Computed values

- O dangling bond (backed by one Al) with F in place of the O near the interface of amorphous Al2O3 on monolayer MoS2, at a depth of 0.3 Å in amorphous Al2O3 from interface 2: HSE06+D3(BJ) (remark: one site in one model; shallow levels aren't counted) equilibrium defect charge for any Fermi-level position within the band gap of monolayer MoS2 0.00 e